According to optB86b-vdW on r²SCAN geometries, Ni impurity in RhAl in Pm-3m (rich limits set by the pure elements or spontaneous vacancies, ignoring other compounds) (remark: the same calculation in r2SCAN missed its lab check; this route is in doubt) has an equilibrium E_a for Rh-vacancy-assisted diffusion from the ground-state site, Rh-rich of 6.40 eV and a Q (V_Rh mechanism, equilibrium, Al-rich, from the most stable site) of 3.21 eV.